thenardite-type silver sulfate, (0 1 0)-oriented surface, 8.5-Å-thick slab; r2SCAN; surface energy γ: 0.38 J/m²
orthorhombic Cd2HgSTe2 (space group Imm2), (0 1 0)-oriented surface, 8.9-Å-thick slab; PBEsol; VBM depth below vacuum: 5.26 eV